First-principles data

amorphous HfO₂ with a surface OH density of 6.7 nm⁻², Al atom (in CH4AlO; bonded to O and C, and to 2 O of the surface) of the adsorbed product of the step O-AlMe2* + H2O → O-AlMe(OH)* + CH4 (earlier: AlMe3 monomer binds at O-H and loses Me as CH4), coverage = 0.84/nm2 / PBEsol ΔSCF on r2SCAN+rVV10 geometries (remark: its lab check passed, but had no case like this; one small patch, and a learned potential made the glass; its calibration, in a metal, may not carry over; the product may have lower forms) / core-level Al 2p3/2 binding energy (from the vacuum level of the adsorbate-free surface, calibrated to one measured line) 78.14 eV
clean (101̄0) surface of AlN, surface Al atom (bonded to 3 N, and to N of the adsorbate; level with the adsorbate-free surface's top heavy atom) beside intact adsorbed Hf(NEtMe)4, coverage = 0.59/nm2 / HSE06 ΔSCF on r2SCAN+rVV10 geometries (remark: its lab check passed, but had no case like this; partly dissociated, with a bond stretched by over 18%; its calibration, in a metal, may not carry over; at best metastable, as a reacted form is lower) / core-level Al 2p3/2 binding energy (from the vacuum level of the adsorbate-free surface, calibrated to one measured line) 77.93 eV
amorphous Al₂O₃ with a surface OH density of 7.2 nm⁻², surface Al atom (bonded to 4 O; 3.0 Å below the adsorbate-free surface's top heavy atom) beside the adsorbed product of the step O-H* + InMe3 → O-InMe2* + CH4, coverage = 0.90/nm2 / PBEsol ΔSCF on r2SCAN+rVV10 geometries (remark: its lab check passed, but had no case like this; one small patch, and a learned potential made the glass; the surface is metastable, as it has a lower form; its calibration, in a metal, may not carry over; the product may have lower forms) / core-level Al 2p3/2 binding energy (from the vacuum level of the adsorbate-free surface, calibrated to one measured line) 79.40 eV